Computed values

Sr2Pt4AuSi3 in P-4m2, No. 115
functional: r²SCAN
absorption cross section per unit volume of a small sphere in water from 400 to 700 nm: 24 μm²/μm³
absorption cross section per unit volume of a small sphere in water from 700 to 1350 nm: 5.9 μm²/μm³

MgPd2Pt5 in I4/mmm
functional: r²SCAN
Pd 4d PDOS per atom integrated over occupied states: 9.3
normalized first moment of the occupied Pd 4d projected density of states about EF: -2.69 eV
Pt 5d PDOS per atom integrated over occupied states: 9.0
normalized first moment of the occupied Pt 5d projected density of states about EF: -3.32 eV

TaVP in P-62m, No. 189
functional: r²SCAN
colour parameter L*: 82
CIELAB a*: 0.00
color parameter b*: 2
metric chroma C*ab: 2

Ba2CrSnO6 in I4/mmm, No. 139
functional: r2SCAN+U
Vzz(Ba): 3.87 ×10²¹ V/m²
asymmetry parameter of the electric field gradient at Ba: 0.00
absolute value of the nuclear quadrupole coupling constant of barium: 22.1 MHz
highest Ba NQR frequency: 11.1 MHz
Vzz(Cr): -6.83 ×10²¹ V/m²
asymmetry parameter of the electric field gradient at Cr: 0.00